Calculated properties

Ca6Cd2N (space group Fm-3m), +1% biaxial strain in the (111) plane, other dimensions held by DFT (r2SCAN) => average nearest-neighbour interatomic distance 2.672 angstrom, d_min(Ca–first shell) 2.411 angstrom, largest Ca–ligand distance in the first coordination shell 2.411 angstrom
Mn2CuAu3 (space group Cmmm), +2.4% shear strain between [001] and [100] by DFT (PBEsol) => average nearest-neighbour interatomic distance 2.703 angstrom, d_min(Cu–first shell) 2.702 angstrom, largest Cu–ligand distance in the first coordination shell 2.879 angstrom